formula & space group & method & result \\
\hline
IrNb5Rh4 & P4/mmm, #123 & r2SCAN meta-GGA & DOS at E_F with SOC 0.80 per eV per atom; E_coh with spin-orbit coupling 6.40 eV/atom \\
Sb4V3 & C2/m, #12 & r2SCAN meta-GGA & DOS at E_F with SOC 0.20 per eV per atom \\
Al4PtSi & R-3m, #166 & r2SCAN meta-GGA & DOS at E_F with SOC 0.29 per eV per atom; E_coh with spin-orbit coupling 4.52 eV/atom \\
Ti6SiTe2 & P-62m & r2SCAN meta-GGA & DOS at E_F with SOC 0.67 per eV per atom \\
LaTiSb2 & P4/nmm & r2SCAN+rVV10 & DOS at E_F with SOC 0.30 per eV per atom \\
AgAuLa2Mg4 & Amm2, #38 & r2SCAN meta-GGA & DOS at E_F with SOC 0.60 per eV per atom \\
Ba3O9ScSn2 & P-3m1, #164 & r2SCAN meta-GGA & DOS at E_F with SOC 0.42 per eV per atom \\
AlAu5Cu2 & Pbam, #55 & r2SCAN meta-GGA & DOS at E_F with SOC 0.28 per eV per atom \\